First-principles data

HSE06 hybrid DFT gives Ag substituting for Rh in Y3IrRhPtZn3 [P3] (1 in 6) a N(E) within ~0.4 eV of EF of 0.452 states/eV per atom. r2SCAN+D3(BJ) predicts that an As-on-Se substitution (As_{Se}) (site 2 of 3) in Nb2PdSe6 [C2/m, No. 12] (1 out of 30) has a N(E) within ~0.4 eV of EF of 0.219 states/eV per atom. HSE06 hybrid DFT predicts that a neutral Co-on-Ir antisite in Ti4Ir2Co [R-3m] (28-atom cell) has a N(E) within ~0.4 eV of EF of 0.509 states/eV per atom, a spin polarization near EF of 20.55 % and a maximum local spin moment of 1.830 μB. rev-vdW-DF2 gives a Sb-on-Sn substitution (Sb_{Sn}) in SnTe2 [I4/mmm, No. 139] (1 out of 10) a N(E) within ~0.4 eV of EF of 0.570 states/eV per atom. rMS-RPBEl predicts that a Ca-on-Sr substitution (Ca_{Sr}) (16-fold site) in Ag11Sr3 [C2/m, No. 12] (1 out of 6) has a N(E) within ~0.4 eV of EF of 0.336 states/eV per atom. AM05 predicts that Ni substituting for Pd in Ca4PdAg [P4/mcc] (1 in 4) has a N(E) within ~0.4 eV of EF of 0.690 states/eV per atom. r2SCAN+rVV10 predicts that a neutral Pd interstitial in Hf2PdNi3Al2 [P3m1] (32-atom cell) has a N(E) within ~0.4 eV of EF of 0.505 states/eV per atom. TM predicts that RhIr6Mo [P-6m2, No. 187] has a N(E) within ~0.4 eV of EF of 1.003 states/eV per atom. r2SCAN+D3(BJ)-ATM gives a neutral H interstitial in Hf8Ga2C3N3 [P-3m1] (48-atom cell) a N(E) within ~0.4 eV of EF of 0.220 states/eV per atom. LAK predicts that an In-on-Si substitution (In_{Si}) (next to 1 Si and 3 Sn) in Si2GeSn [R-3m, No. 166] (1 out of 16) has a N(E) within ~0.4 eV of EF of 0.076 states/eV per atom. TPSS gives a neutral Pt monovacancy (V_{Pt}) in PtYSi [Pnma, No. 62] (24-site supercell) a N(E) within ~0.4 eV of EF of 0.447 states/eV per atom. AM05 predicts that a Cd-on-Bi substitution (Cd_{Bi}) (next to 8 Bi and 4 Sr) in Bi6CaSr [P4/mmm, No. 123] (1 out of 24) (remark: doubtful) has a N(E) within ~0.4 eV of EF of 0.519 states/eV per atom. r2SCAN meta-GGA gives a Zn-on-Pd substitution (Zn_{Pd}) (12-fold site) in SnPd7P2 [Fmmm, No. 69] (1 out of 21) a N(E) within ~0.4 eV of EF of 0.455 states/eV per atom. N12 predicts that an Au-on-Pt substitution (Au_{Pt}) in Zn3Pt [Pmmn, No. 59] (1 out of 8) has a N(E) within ~0.4 eV of EF of 0.274 states/eV per atom. HSEsol gives an Au-on-Pt substitution (Au_{Pt}) (next to 3 Al and 5 Ru) in Al4NiPt4Ru3 [Cm, No. 8] (1 out of 12) a N(E) within ~0.4 eV of EF of 0.465 states/eV per atom. r2SCAN+D3(BJ)-ATM predicts that AgAu6Zr [C2/m, No. 12] has a N(E) within ~0.4 eV of EF of 0.376 states/eV per atom.